Computed values

DFT-r2SCAN predicts that orthorhombic Zr2Cr4Si5 in Ibam, No. 72 has a volumetric mass density of 5.70 g/cm3, an energy relative to competing phases of 18 meV atom⁻¹, an atomisation energy per atom of 4.91 eV per atom and a density of states at the Fermi energy of 0.47 per eV per atom. r2SCAN+rVV10 predicts that monoclinic AuRhTe4 in C2/m, No. 12 has a volume per atom of 25.4 Å³ per atom.